Calculated properties

crystal	space group	case	method	remark	result
As dangling bond (backed by one Al, one Ga and one In) with Se in place of the As near the interface of Al2O3 on As-terminated In0.5Ga0.5As(001)	-	In0.5Ga0.5As side of interface 2 with Al2O3 (lower In0.5Ga0.5As(001) face, As-terminated), distance 0.8 Å	HSE06	one site in one model	net spin moment, q = 0 0.00 μ_B; length of the shortest bond formed by the Se atom, with Ga, charge state 0 2.512 angstrom; IAO charge of the Se atom, charge state 0 -0.28 e
AlCl/D0_23-ZrAl3(110) (Al-terminated)	-	-	rev-vdW-DF2	some starts fell apart, so it may be short-lived	ΔZPE of adsorption 0.04 eV; net QTAIM charge on the adsorbate -0.19 e; adsorption-induced work function change at a coverage of one adsorbate per 1.47 nm² 0.34 eV; largest harmonic frequency of the adsorbed species 496 cm^-1
loss of one H atom from adsorbed CH3CH2OH to the Ru(0001) surface, leaving CH3CHOH* and H*, at a CH2CHCHCH2 precoverage of 2.0 per nm²	-	A = 1.02 nm²	harmonic transition-state theory on r2SCAN+rVV10//rev-vdW-DF2	the same calculation in rev-vdW-DF2 missed its lab check on clean surfaces' barriers	log10 of the forward rate constant in s⁻¹ at 200 °C 6.3; log10 of the forward rate constant in s⁻¹ at 300 °C 7.3; log10 of the forward rate constant in s⁻¹ at 400 °C 8.1; lg(k_rev/s⁻¹) at 300 °C, site-normalised, unit coverages 4.8
the reaction TiF4* → TiF3* + F* on Al-terminated γ-TiAl(110) precovered with 19.0 Ti per nm²	-	1.37 nm² cell	rev-vdW-DF2	the surface itself rearranges; the layer rearranges into a lower form than its reference	TS Ti···F distance (bond cleavage) 2.82 angstrom; magnitude of the imaginary frequency at the transition state in the rigid-slab approximation 124 cm^-1; E_ZPE(TS) − E_ZPE(IS) -0.02 eV
wurtzite AlN with Ca on 16.7% of the cation sites and Zr on 16.7% of the cation sites	-	(0001) film at -1% biaxial strain, one quasi-random Al32Ca8Zr8N48 cell, lowest unconstrained path found for polarization reversal in 48 formula units	LDA	not checked against measurements	energy barrier for polarization reversal 30.2 meV per formula unit
amorphous phase of TiO2	-	reaction Ti-O + CH3OH → Ti-OCH3 + H-O of one molecule with one Ti-O bond, in the pre-reactive complex formed at one typical 1.97 Å bond, where the Ti to be attacked has 6 O neighbours in the host and the leaving O binds 3 Ti at 102° and 145° to that bond	r2SCAN+rVV10	a learned potential made the glass; other bonds change too	Bader charge on the attacked Ti atom 2.36 e; q_Bader(leaving O) -1.14 e; Bader charge of the molecule-derived O -1.23 e; Bader charge on the transferred H atom 0.65 e
clean Rh(111)	-	ordered monolayer of the carboxylic acid C7H5F9O2 (R-COOH → RCOO* + ½ H2, R = 1H,1H,2H,2H-perfluorohexyl), molecules packed at 3.22 per nm², 2 to a cell	rev-vdW-DF2	this kind of calculation missed its lab check	z_max(molecules) − z_max(uncoated surface), excluding H atoms 9.9 angstrom
Cl at the asymmetric 82° grain boundary (-1 3 -2)/(-1 0 1) in C54 TiSi2	-	lowest arrangement found, 4.97 solute atoms per nm², with a the shortest axis and c the longest	RPBE	not checked against measurements; the solute changed the boundary's structure; counted from an added atom in the bulk, though it's lower there on a host's site; a lower structure may exist	segregation energy from an interstitial site in bulk TiSi2 (negative if bound) (mean per solute atom) -3.74 eV
Ti2N	No. 136	Na diffusion via vacancies, on the Ti sublattice, in a pair with one Ti vacancy	optB86b-vdW on r2SCAN geometries	not checked against measurements	vacancy–solute binding energy, positive for attraction 0.32 eV
molybdenite (MoS2)	No. 194	V_S-Ti_Mo complex, 2H polytype, at the measured lattice, charge -2, atom: S with 1 Ti at 2.37 Å and 2 Mo at 2.37 Å, 2.4 Å from the defect	HSE06 ΔSCF on r2SCAN geometries	such values missed their lab check, which had only other elements	S 2p core-level shift relative to the perfect crystal -1.39 eV
SiO2 layer on the 4H-SiC(1-100) surface	-	C atom (bonded to 4 Si at 1.87 to 1.89 Å; 3.2 Å from the defect's centre; 3.7 Å into the 4H-SiC from the interface) at a C vacancy (charge 0; 5.6 Å into the 4H-SiC from the interface) in a stack	PBEsol ΔSCF on HSE06 geometries	atoms' shifts narrowly missed their lab check; one small model of the interface	EB(C 1s) − ⟨EB⟩(C 1s inside defect-free 4H-SiC) -0.11 eV; initial-state contribution to the C 1s core-level shift relative to the mean line position inside defect-free 4H-SiC -0.04 eV; C 1s CLS, final-state part (ref. mean line inside defect-free 4H-SiC) -0.07 eV
a free-standing (0001) film of 7 cation layers cut from α (corundum, R-3c) Al2O3	-	indexed on a 4.8 × 4.8 × 13.0 Å cell, 2×2 cell, bare, doped with 2 N for O and 1 O vacancy per 78 Å² cell, dopants in the second cation layer	LDA on r2SCAN+rVV10 geometries	the same calculation in r2SCAN+rVV10 missed its lab check; includes a move of the O vacancy to the surface	E_seg relative to the film center (negative favors segregation) -1.016 eV per N
non-crystalline SiO2 bearing 4.1 surface OH groups per nm²	-	reaction O-H* + O-B(NMe2)2* → (O)2B(NMe2)* + HNMe2 (later ligand exchange; following O-H* + B(NMe2)3 → O-B(NMe2)2* + HNMe2; the grafted B is bonded to one O of the surface), simulation cell of area 1.45 nm²	HSE06-D3(BJ)//r2SCAN+rVV10 with a CCSD(T) cluster correction	not checked against measurements; one patch of a glass that a learned potential made	E(separated products) − E(initial state) 0.23 eV; ΔE_rxn to the adsorbed products, prior to product desorption -0.35 eV; energy of desorption of the volatile reaction product 0.59 eV
rock salt MgO	-	V_Mg-Ga_Mg complex, charge -1, atom: O with 5 Mg at 1.98 to 2.05 Å, 2.2 Å from the defect	HSE06 ΔSCF on r2SCAN geometries	such values missed their lab check	O 1s core-level shift relative to the perfect crystal -1.12 eV
formation of AlH(CH2)(CH3) and OH from AlH(CH3)2 and a free O atom via gas-phase abstraction	-	-	transition-state theory with Eckart tunneling on PBE0-D3(BJ)//ωB97X-D3(BJ)	in ωB97M-V at 300 °C it's limited by collisions, so only an upper bound; overstated, as the saddle lies below the reactants; the pair may be trapped as a complex	log10(k∞/cm³ molecule⁻¹ s⁻¹) at 100 °C -9.2; log10(k∞/cm³ molecule⁻¹ s⁻¹) at 200 °C -9.2; log10(k∞/cm³ molecule⁻¹ s⁻¹) at 300 °C -9.1; log10(k∞/cm³ molecule⁻¹ s⁻¹) at 400 °C -9.1
isolated slab with 8 metal-atom layers built from bulk ferroelectric Pca21 Hf0.5Zr0.5O2 in the (101) orientation	-	Ps along c, interleaved Hf and Zr atomic layers, H⁺(ads) on the negative surface and NH2⁻(ads) on the positive, 1 each per 37 Å² cell	one-shot HSE06 on r2SCAN+rVV10 orbitals and geometries	not checked against measurements; the bare film is only metastable	E(products) − E(reactants) per pair of charges put on the faces when the bare slab takes up NH3 -2.158 eV
aqueous reaction of water with the Sc2O3 model cluster ScCl2(H2O)-OSc(OH)2(H2O) that breaks the Sc–O bond	-	3 extra explicit H2O, pure water, hydrolysis reaction	r2SCAN-D4/SMD//B3LYP-D4	this method missed its lab check; the change with temperature is unreliable; the metal has fewer neighbors than in many solids, so may react far more easily than its film; the metal may hold too few waters; ωB97M-V's barriers on metals are below measured ones; forms with a further bridge, which can be much lower, were left out	log10(k_Eyring/s⁻¹) per bond at 80 °C in pure water 5.3; log10(k_Eyring/s⁻¹) per bond at 160 °C in pure water 6.4
4H-SiC	No. 186	N_i-Ti_Si complex, 4H polytype, charge 0, spin 1/2, on the quasi-cubic site of Si, about Cs symmetry, nucleus: Si with 4 C at 1.85 to 1.90 Å, 4.14 Å from the atom with the most spin, mean of 2 alike	r2SCAN on HSE06 geometries	the isotropic part lacks core polarization	isotropic ²⁹Si hyperfine parameter A_iso -10.7 MHz; anisotropic ²⁹Si hyperfine constant b (A∥ = a + 2b) -1.62 MHz
otherwise H-covered Si(001)-(2×1) with SB steps (nonrebonded)	-	reaction Ga(CH3)3(g) → Ga(CH3)2* + CH3* (dissociative adsorption) at two neighbouring atoms of a step's edge (bare Si and bare Si), surface supercell of 4.73 nm²	r2SCAN+rVV10	-	r(Ga-Si), bond formed, in the product geometry 2.42 angstrom; r(C-Si), bond formed, in the product geometry 1.89 angstrom
CCCHCHCC(ads) on Ti5Si3(0001) with Si/Ti termination	-	-	rev-vdW-DF2	the program warned about an electronic state	net QTAIM charge on the adsorbate -3.76 e; adsorption-induced work function change at a coverage of one adsorbate per 1.44 nm² -0.07 eV; largest harmonic frequency of the adsorbed species 3042 cm^-1
AlN (P63mc) with Sc on 2.78% of the Al sites (1.3×10²¹ cm⁻³)	-	periodic array of neutral dopants, at the undoped r2SCAN lattice, no spin-orbit coupling	HSE06 on r2SCAN geometries	not checked against measurements	VBM shift upon doping, with host-core alignment -0.049 eV; band-unfolding weight of the VBM state 99 %; projection of the VBM state onto Sc 1.0 %; ΔEC on doping (host-core aligned) 0.005 eV; remaining spectral weight at the bottom of the conduction band 99 %; proportion of the CBM wavefunction residing on Sc 0.6 %
HfSiO4	I41/amd	Pt on Si's site	r2SCAN with HSE06 band edges	spin-orbit coupling matters here, and is left out; less sure for a partly filled d or f shell; the host's gap may be too narrow	(+2/+1) double donor level above the valence band 0.68 eV; (+2/+1) double donor level below the conduction band 6.57 eV; (+1/0) donor level above the valence band 1.78 eV; (+1/0) donor level below the conduction band 5.46 eV; (0/-1) acceptor level above the valence band 3.31 eV; (0/-1) acceptor level below the conduction band 3.93 eV
Al3Os2	No. 139	free-standing 0.22 nm thick (110) film, conduction along [1-10] at 300 K, thickness of 1 atomic plane	RPBE on rescaled r2SCAN geometries	not checked against measurements	ballistic conductance per width G/W at -0.2 eV relative to the Fermi level 3.31 G₀/nm; ballistic conductance per width G/W at -0.1 eV relative to the Fermi level 3.36 G₀/nm; ballistic conductance per width G/W at +0.1 eV relative to the Fermi level 3.17 G₀/nm; ballistic conductance per width G/W at +0.2 eV relative to the Fermi level 2.85 G₀/nm
amorphous mixed oxide of indium, gallium and zinc in the atomic proportions 3:1:2	-	O atom (neighbours Zn at 2.02 Å (which has 4 O), Zn at 2.02 Å (4 O), In at 2.08 Å (5 O), In at 2.10 Å (5 O); 2.67 Å from the defect) at an O vacancy (charge +2; the missing O was bonded to 4 In; nearest metals In at 2.0 Å, In at 2.3 Å, In at 2.4 Å, In at 2.4 Å and Ga at 3.3 Å), spectral broadening 1 eV, measured ZnO peak used as the energy calibration standard	r2SCAN with a full core hole	such values missed their lab check; a learned potential made the glass; includes a lasting rearrangement of the glass	O K-edge XAS peak position (5th of 5 peaks) 542.1 eV
amorphous mixed oxide of indium, gallium and zinc in the atomic proportions 10:1:1	-	O atom (bonded to 4 In at 2.14 to 2.50 Å), sample 5, generated by quenching, no defect introduced	r2SCAN	such values missed their lab check; a learned potential made the glass	¹⁷O quadrupolar coupling constant C_Q 4.09 MHz; quadrupole asymmetry parameter η 0.56
clean Ta(110)	-	ordered monolayer of the alcohol C18H38O (R-OH → RO* + ½ H2, R = octadecyl), molecules packed at 3.72 per nm², 2 to a cell	rev-vdW-DF2	this kind of calculation missed its lab check; such changes were mostly too negative	ΔWF upon coating -2.12 eV
bare Ir(111)	-	ordered monolayer of the carboxylic acid C8H8O2 (R-COOH → RCOO* + ½ H2, R = benzyl), 4.49 molecules per nm², 2 per cell	BEEF-vdW on rev-vdW-DF2 geometries	not checked against measurements; a thicker slab probably binds a little more strongly	energy of reaction per attached molecule starting from the unfunctionalised substrate and the gas (negative if downhill) -0.46 eV
clean Pt(111)	-	adsorbed product of the step WCl5 → WCl4* + Cl*, adsorbate coverage of 0.94 per nm²	r2SCAN on r2SCAN+rVV10 geometries	the program warned about the relaxation's electronic state; the product may have lower forms	post-adsorption work function φ 5.68 eV
Bi_Zr substitutional defect in amorphous Ru50Zr50	-	sample mean, one value per site	r2SCAN	a learned potential made the glass	q_Bader(Bi) -0.25 e; volume enclosed by the zero-flux surfaces around Bi 24.1 Å^3; local moment on the Bi atom 0 μ_B; distance from Bi to its nearest neighbor 2.80 angstrom
monoclinic HfO2	No. 14	Lu_Hf-In_Hf complex, total magnetization (μB): 0 for q = 0, 1 for q = -1	HSE06	one charge is never the lowest (negative U)	mass-weighted lattice relaxation ΔQ between the 0 and -1 charge states 6.33 amu^½ Å; maximum atomic displacement between charge states 0 and -1 0.98 angstrom
GaN(10-10), with one NH2 on each top Ga and one H on each top N	-	reaction NH2* + MeOH → OMe* + NH3 (surface group's replacement), 0.99 nm² cell	transition-state theory on r2SCAN+rVV10	not checked against measurements	log10 of the reaction rate per free site (s⁻¹) from the gas phase at 1 Torr and 100 °C -3.9; log10 of the reaction rate per free site (s⁻¹) from the gas phase at 1 Torr and 200 °C -2.9; log10 of the reaction rate per free site (s⁻¹) from the gas phase at 1 Torr and 300 °C -2.2; log10 of the reaction rate per free site (s⁻¹) from the gas phase at 1 Torr and 400 °C -1.7; log10(k/s⁻¹) from the adsorbed state at 100 °C -1.8; log10(k/s⁻¹) from the adsorbed state at 200 °C 1.0
Mo	No. 229	ordered alloy with V on 1 of 16 Mo sites, uncharged Mo15V ordered cell, symmetry Pm-3m, pulled along [100] under uniaxial stress	RPBE	-	σ_true (tension, ε = 12.5%) 27.1 GPa; σ_true (tension, ε = 15%) 26.2 GPa